Computed values

Compound	Space group	Method	Energy of formation [eV/atom]
monoclinic FrReBr₆	C2/c	r²SCAN+rVV10	-0.8
orthorhombic KSr₄(BO₃)₃	Ama2	r²SCAN	-3.0
monoclinic NaV₂Se₃S	Pm	r²SCAN	-1.1
tetragonal V₄Al₅	I4/mmm	r²SCAN	-0.2
monoclinic Ba₂Cu₂In	C2/c	r²SCAN	-0.2
monoclinic BaY₂Ge₃O₁₀	P2₁/m	r²SCAN	-2.7
monoclinic ordered In₀.₂Ga₀.₆Al₀.₂	C2/m	r²SCAN	0.1
tetragonal PtCuAg₂	P4mm	r²SCAN	0.0